DFT results

HISS gives Sn₃CaSe₄ [Pm3̄m] (remark: doubtful) an energy relative to the composition-weighted average of SnSe and CaSe in their Fm3̄m forms of -0.377 meV atom⁻¹.